Simulation summary

crystal  case  method  remark  thermochemical reaction threshold ΔE(0 K) [eV]
the gas-phase dissociative ionization e⁻ + SiEt2Cl2 → SiEtCl2⁺ + C2H5 + 2 e⁻  -  CCSD(T)//ωB97X-D3(BJ)  not checked against measurements  11.00
the gas-phase dissociative ionization e⁻ + BeBr → Be⁺ + Br + 2 e⁻  -  r²SCAN-D4//ωB97X-D3(BJ)  not checked against measurements  12.41
gas-phase ion-pair formation e⁻ + In(OiPr) → In⁺ + OiPr⁻ + e⁻  -  r²SCAN-D4//ωB97X-D3(BJ)  not checked against measurements  7.61
the gas-phase ion-pair formation e⁻ + SiCl3(OAc) → SiCl3⁺ + OAc⁻ + e⁻  -  ωB97M-V//ωB97X-D3(BJ)  not checked against measurements  9.61
gas-phase ion-pair formation e⁻ + TiCpBr → TiCp⁺ + Br⁻ + e⁻  -  B2GP-PLYP-D3(BJ)//ωB97X-D3(BJ)  not checked against measurements  7.19
gas-phase ion-pair formation e⁻ + GeH(OMe) → Ge(OMe)⁺ + H⁻ + e⁻  -  PBE0-D3(BJ)//ωB97X-D3(BJ)  not checked against measurements  8.75
dissociative ionization of gaseous SiN by electron impact to form Si⁺ + N + 2 e⁻  parent molecule: silicon mononitride  CCSD(T)//ωB97X-D3(BJ)  not checked against measurements  12.43
gas-phase electron–SbFCl$_{2}$ collision process yielding the SbFCl⁺ fragment ion, a neutral Cl atom and 2 free electrons  -  CCSD(T)//ωB97X-D3(BJ)  not checked against measurements  11.89
gas-phase electron–GaHF collision process yielding the GaF⁺ fragment ion, a neutral H atom and 2 free electrons  -  B2GP-PLYP-D3(BJ)//ωB97X-D3(BJ)  not checked against measurements  11.31
gas-phase DEA reaction MoSF$_{4}$ + e⁻ → MoSF$_{3}$⁻ + F  -  CCSD(T)//ωB97X-D3(BJ)  not checked against measurements; some of this molecule's thresholds have a large triples correction  1.90
dissociative electron capture by gaseous Ga(O)H to give GaO + H⁻  -  PBE0-D3(BJ)//ωB97X-D3(BJ)  not checked against measurements  2.26
gas-phase electron-impact dissociative ionization W(CO)$_{2}$(N$_{2}$) + e⁻ → CO⁺ + W(CO)(N$_{2}$) + 2e⁻  -  B2GP-PLYP-D3(BJ)//ωB97X-D3(BJ)  not checked against measurements; a ground state's spin is unsure  17.35
the gas-phase ion-pair formation e⁻ + HfCl3Br → HfCl3⁺ + Br⁻ + e⁻  -  PBE0-D3(BJ)//ωB97X-D3(BJ)  not checked against measurements  9.00
gas-phase electron–ZrI$_{3}$ collision process yielding the ZrI$_{2}$⁺ fragment ion, a neutral I atom and 2 free electrons  -  CCSD(T)//ωB97X-D3(BJ)  not checked against measurements; includes a large, rough spin-orbit shift  10.72
gas-phase dissociative electron attachment e⁻ + GaBr3(SMe2) → GaBr2(SMe2)⁻ + Br  -  r²SCAN-D4//ωB97X-D3(BJ)  not checked against measurements  1.29
the gas-phase dissociative ionization e⁻ + AlCl3(CO) → AlCl2(CO)⁺ + Cl + 2 e⁻  -  CCSD(T)//ωB97X-D3(BJ)  not checked against measurements  12.09
H⁻ + Si(CF$_{3}$)⁺ (rearranged) ion-pair channel of gas-phase SiH(CF$_{3}$) under electron impact  -  ωB97M-V//ωB97X-D3(BJ)  not checked against measurements  8.91
gas-phase ion-pair formation e⁻ + Fe(CO)3(NCMe) → Fe(CO)2(NCMe)⁻ + CO⁺ + e⁻  NCMe: acetonitrile  ωB97M-V//ωB97X-D3(BJ)  not checked against measurements; spin-contaminated  14.83
gas-phase dissociative ionization e⁻ + SnH3(SMe) → SnH3⁺ + SMe + 2 e⁻  -  ωB97M-V//ωB97X-D3(BJ)  not checked against measurements  10.45
the gas-phase dissociative electron attachment e⁻ + TiCl3(NH2) → TiCl2(NH2) + Cl⁻  -  CCSD(T)//ωB97X-D3(BJ)  not checked against measurements; some of this molecule's thresholds have a large triples correction  0.59
gas-phase electron–CHF$_{2}$CF$_{2}$CHF$_{2}$ collision process yielding the CHF$_{2}$CF$_{2}$CHF⁺ fragment ion, a neutral F atom and 2 free electrons  parent molecule: 1,1,2,2,3,3-hexafluoropropane  r²SCAN-D4//ωB97X-D3(BJ)  -  14.05
gas-phase dissociative electron attachment e⁻ + MoO(OEt) → Mo(OEt)⁻ + O  -  PBE0-D3(BJ)//ωB97X-D3(BJ)  not checked against measurements  6.00
the gas-phase dissociative electron attachment e⁻ + HfF2(NH2) → HfF2⁻ + NH2  -  CCSD(T)//ωB97X-D3(BJ)  not checked against measurements  3.47
electron-induced dipolar dissociation (DD) of an isolated Cu(CO) molecule into [CO]⁺ and Cu⁻  -  CCSD(T)//ωB97X-D3(BJ)  not checked against measurements  13.19
gas-phase dissociative electron attachment e⁻ + InH(OMe) → In(OMe) + H⁻  -  B2GP-PLYP-D3(BJ)//ωB97X-D3(BJ)  not checked against measurements  0.21
O⁺ fragment ion production via e⁻ + RhOF → RhF + O⁺ + 2e⁻ in the gas phase  -  ωB97M-V//ωB97X-D3(BJ)  not checked against measurements  17.72
gas-phase dissociative ionization e⁻ + CoCl(tmeda) → Co(tmeda) + Cl⁺ + 2 e⁻  tmeda: tetramethylethylenediamine  PBE0-D3(BJ)//ωB97X-D3(BJ)  not checked against measurements; a ground state's spin is unsure  18.02
gas-phase dissociative ionization e⁻ + SiEt(NMe2)3 → SiEt(NMe2)2⁺ + NMe2 + 2 e⁻  -  r²SCAN-D4//ωB97X-D3(BJ)  not checked against measurements  8.96
gas-phase dissociative ionization e⁻ + MoCpCl(CO) → MoCl(CO) + Cp⁺ + 2 e⁻  -  ωB97M-V//ωB97X-D3(BJ)  not checked against measurements  12.08
electron-induced heterolytic dissociation GaH(PH$_{3}$) → GaH⁻ + PH$_{3}$⁺ in the gas phase  -  ωB97M-V//ωB97X-D3(BJ)  not checked against measurements  9.98
the gas-phase ion-pair formation e⁻ + PtOF2 → PtOF⁺ + F⁻ + e⁻  -  CCSD(T)//ωB97X-D3(BJ)  not checked against measurements; spin-contaminated  10.16
CF$_{3}$⁻ + CH$_{2}$I channel of dissociative attachment to CF$_{3}$CH$_{2}$I in the gas phase  parent molecule: 1,1,1-trifluoro-2-iodoethane  PBE0-D3(BJ)//ωB97X-D3(BJ)  not checked against measurements  2.42